Calculated properties

Task: estimate the r²SCAN+rVV10 result for the reaction C2H5* → H* + C2H4(g) (β-hydride elimination; the group's β H atom goes to a surface As atom that is bonded to its site) at two bonded surface atoms (Ga-C2H5 and bare As) on otherwise clean GaAs(110) surface (1.35 nm² simulation cell).
Answer: new H-As bond length in the product 1.51 angstrom